crystal; symmetry; case; functional; result; experiment
InGaS3; No. 8; (010) surface, film thickness 3.8 Å; PBE; "nearest-neighbor distance averaged over all atoms 2.270 Å; separation of the film's two opposite outermost atomic planes 2.632 Å; closest atom–atom distance 2.229 Å"; -
NbGe2; No. 139; (001) surface, film thickness 4.2 Å; r2SCAN; theoretical E_gap 0.00 eV; bulk NbGe2 (phase not stated): band gap 0 eV (metallic, no gap)
HfZrO4; Pmmn; (100) surface, 3.6 Å film; HSE06@PBE; valence band maximum below the vacuum level 7.28 eV; -
B2 FeCo; Pm-3m; (110) surface, 4.0 Å film; PET-OMat-S (machine-learned potential); surface energy γ 2.28 J/m^2; -
ferroelectric LiTaO3; R3c; (11-20) surface, 5.2 Å film; PBE; valence band maximum below the vacuum level 6.31 eV; -
TiSn2SiO8; No. 156; -; PBEsol; maximum phonon frequency at Γ (simulation cell) 1077 cm⁻¹; -
PtNiSi2; No. 31; (100) surface, film thickness 3.5 Å; r2SCAN; work function φ 4.60 eV; -
Hf2ZrS6; No. 12; two-dimensional structure, 2-layer slab; LDA; cleaving energy 0.26 J/m^2; -